When Er₂Ni₂Ga (Immm, no. 71) is calculated with r2SCAN, the electrons per atom (filled shells, Ga 4p) is 2.6 and the band centre from the Fermi level (filled shells, Ga 4p) is -2.71 eV.
When BaGa12Ge4 (Im-3) is calculated with r2SCAN, the electrons per atom (filled shells, Ge 4s) is 1.3, the band centre from the Fermi level (filled shells, Ge 4s) is -8.59 eV, the electrons per atom (filled shells, Ge 4p) is 2.9 and the band centre from the Fermi level (filled shells, Ge 4p) is -3.38 eV.
When Ce₄ZrO₁₀ (R-3m, no. 166) is calculated with r2SCAN, the electrons per atom (filled shells, O 2p) is 4.7 and the band centre from the valence band top (filled shells, O 2p) is -1.86 eV.
When Ti₂GaN (R3m, no. 160) is calculated with r2SCAN, the electrons per atom (filled shells, Ti 3d) is 2.7, the band centre from the Fermi level (filled shells, Ti 3d) is -2.51 eV, the electrons per atom (filled shells, Ga 4s) is 1.2, the band centre from the Fermi level (filled shells, Ga 4s) is -6.22 eV, the electrons per atom (filled shells, Ga 4p) is 2.3 and the band centre from the Fermi level (filled shells, Ga 4p) is -2.96 eV.
We ran r2SCAN on LuRhIn₅ (P4/mmm, no. 123) and found that its electrons per atom (filled shells, In 5s) is 1.0, its band centre from the Fermi level (filled shells, In 5s) is -6.04 eV, its electrons per atom (filled shells, In 5p) is 2.0 and its band centre from the Fermi level (filled shells, In 5p) is -3.54 eV.
When YNbAsO (P4/nmm, no. 129) is calculated with r2SCAN, the electrons per atom (filled shells, As 4p) is 3.7, the band centre from the Fermi level (filled shells, As 4p) is -2.88 eV, the electrons per atom (filled shells, O 2p) is 4.9 and the band centre from the Fermi level (filled shells, O 2p) is -3.98 eV.
When Ca₂In₅Ga (I4/mmm, no. 139) is calculated with r2SCAN, the electrons per atom (filled shells, In 5s) is 1.3, the band centre from the Fermi level (filled shells, In 5s) is -5.13 eV, the electrons per atom (filled shells, In 5p) is 2.1, the band centre from the Fermi level (filled shells, In 5p) is -2.78 eV, the electrons per atom (filled shells, Ga 4s) is 1.4 and the band centre from the Fermi level (filled shells, Ga 4s) is -5.44 eV.
We ran r2SCAN on Ag₃F (P2₁/m, no. 11) and found that its electrons per atom (filled shells, Ag 4d) is 9.9, its band centre from the Fermi level (filled shells, Ag 4d) is -4.21 eV, its electrons per atom (filled shells, F 2p) is 5.7 and its band centre from the Fermi level (filled shells, F 2p) is -5.01 eV.
We ran r2SCAN+U on Fr₂CuCr₄O₁₄·2H₂O (P-1, no. 2) and found that its electrons per atom (filled shells, H 1s) is 0.3 and its band centre from the valence band top (filled shells, H 1s) is -6.94 eV.
When LiSr3Be3(BO3)3F4 (R3m) is calculated with r2SCAN, the electrons per atom (filled shells, B 2p) is 1.1, the band centre from the valence band top (filled shells, B 2p) is -4.30 eV, the electrons per atom (filled shells, O 2p) is 5.0, the band centre from the valence band top (filled shells, O 2p) is -2.59 eV, the electrons per atom (filled shells, F 2p) is 5.7 and the band centre from the valence band top (filled shells, F 2p) is -3.71 eV.
We ran r2SCAN on YCu₂Zn₄ (I4/mmm, no. 139) and found that its electrons per atom (filled shells, Y 4d) is 3.0, its band centre from the Fermi level (filled shells, Y 4d) is -2.67 eV, its electrons per atom (filled shells, Cu 3d) is 9.8, its band centre from the Fermi level (filled shells, Cu 3d) is -3.12 eV, its electrons per atom (filled shells, Zn 3d) is 10 and its band centre from the Fermi level (filled shells, Zn 3d) is -7.72 eV.
When SrMo₆Se₄S₄ (P1, no. 1) is calculated with r2SCAN, the electrons per atom (filled shells, Mo 4d) is 5.1, the band centre from the Fermi level (filled shells, Mo 4d) is -2.54 eV, the electrons per atom (filled shells, Se 4p) is 4.5, the band centre from the Fermi level (filled shells, Se 4p) is -3.38 eV, the electrons per atom (filled shells, S 3p) is 4.6 and the band centre from the Fermi level (filled shells, S 3p) is -3.69 eV.
When KTl2HoCl6 (R-3) is calculated with r2SCAN+rVV10, the electrons per atom (filled shells, K 3p) is 6.0, the band centre from the valence band top (filled shells, K 3p) is -11.35 eV, the electrons per atom (filled shells, Tl 6s) is 2.0, the band centre from the valence band top (filled shells, Tl 6s) is -2.70 eV, the electrons per atom (filled shells, Tl 6p) is 0.7 and the electrons per atom (filled shells, Ho 5d) is 1.7.
When C₁₄H₁₈N₄O₂ (P-1, no. 2) is calculated with r2SCAN+rVV10, the electrons per atom (filled shells, C 2p) is 2.8, the band centre from the valence band top (filled shells, C 2p) is -5.36 eV, the electrons per atom (filled shells, H 1s) is 0.7, the band centre from the valence band top (filled shells, H 1s) is -5.59 eV, the electrons per atom (filled shells, O 2p) is 4.4 and the band centre from the valence band top (filled shells, O 2p) is -4.23 eV.
When LaNi₂Zn₃ (P6/mmm, no. 191) is calculated with r2SCAN, the electrons per atom (filled shells, La 5d) is 2.8, the band centre from the Fermi level (filled shells, La 5d) is -2.38 eV, the electrons per atom (filled shells, La 4f) is 0.2, the band centre from the Fermi level (filled shells, La 4f) is -1.75 eV, the electrons per atom (filled shells, Ni 3d) is 9.0 and the band centre from the Fermi level (filled shells, Ni 3d) is -1.67 eV.
When SrLa₄In₅ (P4/mmm, no. 123) is calculated with r2SCAN, the electrons per atom (filled shells, In 5p) is 2.1 and the band centre from the Fermi level (filled shells, In 5p) is -1.46 eV.
When Ta₆Nb₅Au (Immm, no. 71) is calculated with r2SCAN, the electrons per atom (filled shells, Ta 5d) is 4.0, the band centre from the Fermi level (filled shells, Ta 5d) is -1.80 eV, the electrons per atom (filled shells, Nb 4d) is 4.3, the band centre from the Fermi level (filled shells, Nb 4d) is -1.79 eV, the electrons per atom (filled shells, Au 5d) is 9.4 and the band centre from the Fermi level (filled shells, Au 5d) is -5.71 eV.
We ran r2SCAN on TaV₂Sn (P4/mmm, no. 123) and found that its electrons per atom (filled shells, Ta 5d) is 4.1, its band centre from the Fermi level (filled shells, Ta 5d) is -2.30 eV, its electrons per atom (filled shells, V 3d) is 3.9, its band centre from the Fermi level (filled shells, V 3d) is -1.87 eV, its electrons per atom (filled shells, Sn 5s) is 1.4 and its band centre from the Fermi level (filled shells, Sn 5s) is -8.41 eV.
When Ag4CuSe4 (P1) is calculated with r2SCAN+rVV10, the electrons per atom (filled shells, Ag 4d) is 9.7, the band centre from the Fermi level (filled shells, Ag 4d) is -4.22 eV, the electrons per atom (filled shells, Cu 3d) is 9.6, the band centre from the Fermi level (filled shells, Cu 3d) is -3.14 eV, the electrons per atom (filled shells, Se 4p) is 4.7 and the band centre from the Fermi level (filled shells, Se 4p) is -3.22 eV.
When Ag₃BiCd₂O₆ (C2/m, no. 12) is calculated with r2SCAN, the electrons per atom (filled shells, Ag 4d) is 9.7, the band centre from the Fermi level (filled shells, Ag 4d) is -2.76 eV, the electrons per atom (filled shells, Bi 6s) is 1.0, the band centre from the Fermi level (filled shells, Bi 6s) is -9.64 eV, the electrons per atom (filled shells, Bi 6p) is 1.1 and the band centre from the Fermi level (filled shells, Bi 6p) is -4.70 eV.
We ran r2SCAN on La₂PtCu₃Al₄ (P-4m2, no. 115) and found that its electrons per atom (filled shells, Cu 3d) is 9.7, its band centre from the Fermi level (filled shells, Cu 3d) is -3.35 eV, its electrons per atom (filled shells, Al 3p) is 2.4 and its band centre from the Fermi level (filled shells, Al 3p) is -2.69 eV.
We ran r2SCAN on MnFeN₂ (R3m, no. 160) and found that its electrons per atom (filled shells, Mn 3d) is 5.2, its band centre from the Fermi level (filled shells, Mn 3d) is -3.10 eV, its electrons per atom (filled shells, Fe 3d) is 6.1, its band centre from the Fermi level (filled shells, Fe 3d) is -3.83 eV, its electrons per atom (filled shells, N 2p) is 4.3 and its band centre from the Fermi level (filled shells, N 2p) is -4.64 eV.
We ran r2SCAN on Y2Cu4AlSi3 (P-4m2) and found that its electrons per atom (filled shells, Y 4d) is 2.3, its band centre from the Fermi level (filled shells, Y 4d) is -2.71 eV, its electrons per atom (filled shells, Cu 3d) is 9.7, its band centre from the Fermi level (filled shells, Cu 3d) is -3.93 eV, its electrons per atom (filled shells, Al 3p) is 2.4 and its band centre from the Fermi level (filled shells, Al 3p) is -3.87 eV.
We ran r2SCAN+rVV10 on Cs₂La₂CeSe₆ (C2/m, no. 12) and found that its electrons per atom (filled shells, Ce 4f) is 1.0, its band centre from the valence band top (filled shells, Ce 4f) is -0.43 eV, its electrons per atom (filled shells, Se 4p) is 4.7 and its band centre from the valence band top (filled shells, Se 4p) is -1.05 eV.